Simulation summary

C2 Ta1 Ti1 (R3̄m, rhombohedral), neutral oxygen interstitial (Oᵢ), 28-atom cell by DFT (PBE) → density of states within about 0.4 eV of the Fermi energy 0.284 states/eV per atom
L10 NiFe (P4/mmm), (101) surface, 6.2 Å film by DFT (PBE) → net spin moment 1.7 μB/atom
Bi1 Ge1 Sb1 Te4 (R3m, rhombohedral) by DFT-LDA → calculated band gap 0.2 eV; vs experiment: Bi1 Ge1 Sb1 Te4 (trigonal, R-3m): band gap 0.2 eV
C1 P1 Ti1 W1 (R3m, rhombohedral), (112̄0)-oriented surface, 6.3 Å film by r2SCAN meta-GGA → vacuum work function 4.2 eV
Sn2Ge2Se2STe (Pm) by rev-vdW-DF2 → enthalpy of formation -0.3 eV per atom
Pb2 S2 Se1 Sn1 (Cm, monoclinic), (010)-oriented surface, 8.5 Å film by r2SCAN meta-GGA → VBM depth below vacuum 4.6 eV
Ca2 I1 P1 (R3̄m, rhombohedral), (112̄0)-oriented surface, 17.2 Å film by DFT-LDA → EA 2.7 eV
hexagonal close-packed titanium, (112̄0)-oriented surface, 7.3 Å film by MEAM (force field) → γ_surf 2.4 J/m^2; vs experiment: Ti (P63/mmc): mean surface energy 1.7 J/m²
Al1 As2 In2 P1 (Cm, monoclinic), neutral arsenic-on-indium antisite defect (As_In), 30-atom cell, from the pure elements by PBEsol+D3 (remark: doubtful: it includes the strain energy of another functional's geometry) → defect formation energy 1.6 eV
Al2 N4 Sc1 Y1 (I4̄m2, tetragonal) by MACE-MPA-0+D3(BJ) (machine-learned potential) (remark: doubtful: the cell and its end members may not have kept one structure) → mixing energy relative to YSc₃N₄ and YAl₃N₄ in the I4/mmm structure 4.350 meV atom⁻¹
CrB-type vanadium monoboride (Cmcm, orthorhombic), (001)-oriented surface, 10.4 Å film by DFT (PBE) → avg. NN distance r_NN 1.979 angstrom, z_max − z_min of the slab's atomic positions 8.791 angstrom, minimum interatomic distance 1.738 angstrom
Hf1 Ir2 Si4 Ti1 (Pm, monoclinic), substitutional palladium on the iridium site (Pd_Ir) (site 1 of 2), 1 in 8 by PET-OMat-S (machine-learned potential) → ΔE_sub -0.1 eV